Calculated properties

CaLaCuAu in F-43m, cubic by DFT-r2SCAN => imaginary part of the interband dielectric function at 3 eV 6.8, imaginary part of the interband dielectric function at 5 eV 9.2
Ca3Ni3Al in Cmcm by DFT-r2SCAN => imaginary part of the interband dielectric function at 3 eV 9.2, imaginary part of the interband dielectric function at 5 eV 2.8
GaGe2Bi in I-42d, tetragonal by r2SCAN+rVV10 => imaginary part of the interband dielectric function at 3 eV 20, imaginary part of the interband dielectric function at 5 eV 9.5
TaNbPd in I4mm, tetragonal by DFT-r2SCAN => imaginary part of the interband dielectric function at 0.5 eV 39, imaginary part of the interband dielectric function at 0.75 eV 41, imaginary part of the interband dielectric function at 1 eV 47, imaginary part of the interband dielectric function at 1.25 eV 48, imaginary part of the interband dielectric function at 1.5 eV 37, imaginary part of the interband dielectric function at 2 eV 28
Y2OsB6 in Pbam, orthorhombic by DFT-r2SCAN => imaginary part of the interband dielectric function at 3 eV 15, imaginary part of the interband dielectric function at 5 eV 11
Y4Mg3Fe in P4/mmm by DFT-r2SCAN => imaginary part of the interband dielectric function at 0.5 eV 58, imaginary part of the interband dielectric function at 0.75 eV 33, imaginary part of the interband dielectric function at 1 eV 21, imaginary part of the interband dielectric function at 1.25 eV 19, imaginary part of the interband dielectric function at 1.5 eV 18, imaginary part of the interband dielectric function at 2 eV 14
Mg3Ir4Ge4 in Immm, orthorhombic by DFT-r2SCAN => imaginary part of the interband dielectric function at 0.5 eV 59, imaginary part of the interband dielectric function at 0.75 eV 39, imaginary part of the interband dielectric function at 1 eV 25, imaginary part of the interband dielectric function at 1.25 eV 21, imaginary part of the interband dielectric function at 1.5 eV 19, imaginary part of the interband dielectric function at 2 eV 16
Pd4Pt3Ga in C2/m, monoclinic by DFT-r2SCAN => imaginary part of the interband dielectric function at 0.5 eV 151, imaginary part of the interband dielectric function at 0.75 eV 75, imaginary part of the interband dielectric function at 1 eV 54, imaginary part of the interband dielectric function at 1.25 eV 40, imaginary part of the interband dielectric function at 1.5 eV 32, imaginary part of the interband dielectric function at 2 eV 21
Pt2Au3 in R-3m by DFT-r2SCAN => imaginary part of the interband dielectric function at 0.5 eV 117, imaginary part of the interband dielectric function at 0.75 eV 78, imaginary part of the interband dielectric function at 1 eV 41, imaginary part of the interband dielectric function at 1.25 eV 28, imaginary part of the interband dielectric function at 1.5 eV 20, imaginary part of the interband dielectric function at 2 eV 15
Ni3In2Sn in P6/mmm, hexagonal by DFT-r2SCAN => imaginary part of the interband dielectric function at 0.5 eV 27, imaginary part of the interband dielectric function at 0.75 eV 25, imaginary part of the interband dielectric function at 1 eV 33, imaginary part of the interband dielectric function at 1.25 eV 36, imaginary part of the interband dielectric function at 1.5 eV 23, imaginary part of the interband dielectric function at 2 eV 12
Ca3Ag2Ge4 in C2/m, monoclinic by DFT-r2SCAN => imaginary part of the interband dielectric function at 3 eV 17, imaginary part of the interband dielectric function at 5 eV 6.1
HfPdIn in P-62c, hexagonal by DFT-r2SCAN => imaginary part of the interband dielectric function at 0.5 eV 36, imaginary part of the interband dielectric function at 0.75 eV 29, imaginary part of the interband dielectric function at 1 eV 29, imaginary part of the interband dielectric function at 1.25 eV 26, imaginary part of the interband dielectric function at 1.5 eV 29, imaginary part of the interband dielectric function at 2 eV 24
Sc2NbCu in P4/mmm by DFT-r2SCAN => imaginary part of the interband dielectric function at 0.5 eV 73, imaginary part of the interband dielectric function at 0.75 eV 52, imaginary part of the interband dielectric function at 1 eV 43, imaginary part of the interband dielectric function at 1.25 eV 38, imaginary part of the interband dielectric function at 1.5 eV 24, imaginary part of the interband dielectric function at 2 eV 21
TaSeS in R3m by r2SCAN+rVV10 => imaginary part of the interband dielectric function at 0.5 eV 0.00, imaginary part of the interband dielectric function at 0.75 eV 1.1, imaginary part of the interband dielectric function at 1 eV 1.8, imaginary part of the interband dielectric function at 1.25 eV 1.4, imaginary part of the interband dielectric function at 1.5 eV 3.7, imaginary part of the interband dielectric function at 2 eV 3.6
Sr2Mg2Zn3 in C2/m, monoclinic by DFT-r2SCAN => imaginary part of the interband dielectric function at 0.5 eV 65, imaginary part of the interband dielectric function at 0.75 eV 53, imaginary part of the interband dielectric function at 1 eV 43, imaginary part of the interband dielectric function at 1.25 eV 33, imaginary part of the interband dielectric function at 1.5 eV 27, imaginary part of the interband dielectric function at 2 eV 13
TaNb12Pt3 in Pmmm, orthorhombic by DFT-r2SCAN => imaginary part of the interband dielectric function at 0.5 eV 126, imaginary part of the interband dielectric function at 0.75 eV 84, imaginary part of the interband dielectric function at 1 eV 65, imaginary part of the interband dielectric function at 1.25 eV 59, imaginary part of the interband dielectric function at 1.5 eV 45, imaginary part of the interband dielectric function at 2 eV 35
ZrBi3 in Cmcm, orthorhombic by r2SCAN+rVV10 => imaginary part of the interband dielectric function at 0.5 eV 53, imaginary part of the interband dielectric function at 0.75 eV 41, imaginary part of the interband dielectric function at 1 eV 41, imaginary part of the interband dielectric function at 1.25 eV 43, imaginary part of the interband dielectric function at 1.5 eV 32, imaginary part of the interband dielectric function at 2 eV 30
Mg2Pd5GaSi2 in P4/mbm, tetragonal by DFT-r2SCAN => imaginary part of the interband dielectric function at 3 eV 8.0, imaginary part of the interband dielectric function at 5 eV 6.5
CePrN2 in R-3m, rhombohedral by DFT-r2SCAN => imaginary part of the interband dielectric function at 3 eV 5.5, imaginary part of the interband dielectric function at 5 eV 3.3
Cu8Zn2Al in C2/m, monoclinic by DFT-r2SCAN => imaginary part of the interband dielectric function at 3 eV 11, imaginary part of the interband dielectric function at 5 eV 6.0
Ca2Pt8Si in Amm2, orthorhombic by DFT-r2SCAN => imaginary part of the interband dielectric function at 3 eV 13, imaginary part of the interband dielectric function at 5 eV 5.4
Co2RhAl3 in P4/mmm, tetragonal by DFT-r2SCAN => imaginary part of the interband dielectric function at 0.5 eV 48, imaginary part of the interband dielectric function at 0.75 eV 32, imaginary part of the interband dielectric function at 1 eV 23, imaginary part of the interband dielectric function at 1.25 eV 21, imaginary part of the interband dielectric function at 1.5 eV 18, imaginary part of the interband dielectric function at 2 eV 15
BaAg2GaAl in Imm2, orthorhombic by DFT-r2SCAN => imaginary part of the interband dielectric function at 3 eV 7.5, imaginary part of the interband dielectric function at 5 eV 4.8
Ca3Pd9B2Bi in P-3m1, trigonal by DFT-r2SCAN => imaginary part of the interband dielectric function at 3 eV 7.9, imaginary part of the interband dielectric function at 5 eV 4.9